{"compound": "Li3MoO3H3", "space_group": "R3", "method": "PET-OMAD-S (machine-learned potential)", "isotropic shear modulus μ (Hill approximation) [GPa]": 35.00, "E_VRH [GPa]": 83.94, "C11 [GPa]": 111.8, "C12 [GPa]": 31.77, "C13 [GPa]": 8.89, "C33 [GPa]": 99.75}
{"compound": "Co3Si2", "space_group": "R-3m, no. 166", "method": "r2SCAN", "remark": "doubtful: it includes the strain energy of another functional's geometry", "ΔE_f [eV per atom]": -0.2}